Computed values

PET-OMat-S (machine-learned potential) gives ScVAlC in P$\bar{6}$m2, hexagonal (remark: without LO-TO splitting) a highest optical phonon frequency at Γ of 581 cm-1.